Simulation summary

Task: estimate the r2SCAN+rVV10 result for Ca3In2Sb4 [Pnnm].
Answer: computed minimum direct band gap with spin-orbit coupling 0.08 eV

Q: What does HSE06 give for In7GeIrO8 [No. 216]?
A: The computed smallest valence-to-conduction band separation at the same k-point is 1.45 eV, the computed E_gap with SO coupling is 1.28 eV and the computed minimum direct band gap with spin-orbit coupling is 1.35 eV.

Q: What does r2SCAN give for IrRhSr2N2 [No. 47]?
A: The ω_p is 5.35 eV, the RMS Fermi velocity is 8.08 ×10⁵ m/s, the product of resistivity and mean free path is 14.3 ×10⁻¹⁶ Ω m², the minimum unscreened plasma frequency is 1.57 eV, the highest plasma frequency ω_p in any direction is 6.76 eV and the ρλ product along the best axis is 9.82 ×10⁻¹⁶ Ω m².

Q: What does r2SCAN give for Nb2PdPt3 [Pmm2]?
A: The volume per atom is 15.8 A^3/atom.

Task: estimate the r2SCAN+SOC result for Bi3Ag25O18 [No. 147].
Answer: valence-band spin splitting 0.00 meV, k-linear spin-splitting coefficient of the valence band 0.00 eV Å, CB spin splitting 0.00 meV and conduction band spin splitting parameter α_c 0.00 eV Å

Task: estimate the r2SCAN result for PtZr6As2 [No. 189].
Answer: number of 4d electrons per zirconium atom in filled states 3.1, E_F-referenced center of mass of the occupied Zr 4d partial DOS -1.85 eV, number of 5d electrons per platinum atom in filled states 8.7, E_F-referenced center of mass of the occupied Pt 5d partial DOS -4.47 eV, number of 4s electrons per arsenic atom in filled states 1.5 and E_F-referenced center of mass of the occupied As 4s partial DOS -11.63 eV

Q: What does r2SCAN give for Zr2BeP [P21/m]?
A: The avg. Bader charge (Zr) is 1.22 e, the avg. Bader charge (Be) is -0.01 e and the avg. Bader charge (P) is -2.43 e.

Task: estimate the r2SCAN result for ScCoNiB2 [I-4m2].
Answer: reflectivity at 450 nm 51 %, reflectivity at 550 nm 54 %, reflectivity at 633 nm 62 % and reflectivity at 650 nm 63 %

Task: estimate the r2SCAN+rVV10 result for ZnAlSb2 [I-42d].
Answer: E_F-referenced center of mass of the occupied Sb 5p partial DOS -2.09 eV

Q: What does r2SCAN+rVV10 give for ThCaBr6 [No. 51]?
A: The ratio of bulk to shear moduli (K/G) is 2.18, the longitudinal elastic wave velocity (v_l) is 2.82 km s⁻¹, the shear wave velocity is 1.50 km s⁻¹, the average sound velocity is 1.68 km s⁻¹, the θ_D is 163 K and the minimum lattice thermal conductivity κ_min is 0.34 W/m·K.

Task: estimate the r2SCAN result for IrRhV [No. 63].
Answer: absorptive part of the interband relative permittivity at 0.5 eV 98, absorptive part of the interband relative permittivity at 0.75 eV 88, absorptive part of the interband relative permittivity at 1 eV 67, absorptive part of the interband relative permittivity at 1.25 eV 54, absorptive part of the interband relative permittivity at 1.5 eV 56 and absorptive part of the interband relative permittivity at 2 eV 54

Task: estimate the r2SCAN+U result for NpCs2Br6 [No. 225].
Answer: computed smallest valence-to-conduction band separation at the same k-point 2.24 eV and computed E_gap with SO coupling 2.05 eV

Q: What does r2SCAN give for Sn2ZnNi9 [No. 123]?
A: The net μ_spin (SOC) is 2.20 μB per formula unit.

Q: What does r2SCAN give for AlTiSc [No. 194]?
A: The average Bader volume per Sc atom is 12.7 Å3, the average Bader volume per Ti atom is 16.7 Å3 and the average Bader volume per Al atom is 27.4 Å3.

Q: What does r2SCAN give for Al3RbP6O20 [No. 20]?
A: The ∂E_g/∂p is 75.0 meV/GPa, the computed ∂E_g/∂(ln V) is -4.61 eV, the computed dE_g^dir/d ln V is -4.03 eV and the bulk modulus of elasticity is 61.4 GPa.

Q: What does r2SCAN give for ordered K1.5Na0.5CeO3 [No. 12]?
A: The formation energy is -2.66 eV per atom.

Q: What does r2SCAN give for monoclinic K1.5Na0.5CrO4?
A: The minimum Cr–O interatomic distance is 1.62 angstrom, the minimum Na–O interatomic distance is 2.34 angstrom and the minimum K–O interatomic distance is 2.61 angstrom.

Task: estimate the r2SCAN result for LaY2Pd4Ga2 [C2/m].
Answer: λ at the reflectance dip 420 nm and reflectance at the dip 37 %

Task: estimate the r2SCAN+U+rVV10 shifted to the HSE06 gap result for TcFe2Cl8 [No. 12].
Answer: long-wavelength refractive index 2.11, electronic contribution to the dielectric constant 4.44, 589 nm refractive index 2.01, Δn (long-wavelength limit) 0.291, Δn(589 nm) 0.821 and direct-transition absorption onset at α = 1 × 10⁴ cm⁻¹ 1.69 eV

Task: estimate the r2SCAN+U+rVV10 result for FeSrTlCl5 [No. 15].
Answer: volume per atom 30.7 A^3/atom

Task: estimate the r2SCAN result for ZnBa2Se2F2 [No. 115].
Answer: computed E_gap 2.28 eV

Task: estimate the r2SCAN result for HfRh2Ge [No. 63].
Answer: EFG tensor eigenvalue V_zz for Ge 6.96 ×10²¹ V/m², asymmetry parameter of the electric field gradient at Ge 0.82, Ge NQCC (absolute value) 33.0 MHz and highest pure quadrupole resonance frequency of germanium 5.18 MHz

Q: What does r2SCAN give for Fe2Pd8Sb [C2/m]?
A: The D(E_F) with spin-orbit interaction is 0.52 per eV per atom.

Q: What does r2SCAN give for Ga2Au10Ca [No. 69]?
A: The maximum ρλ over the transport axes is 22.0 ×10⁻¹⁶ Ω m².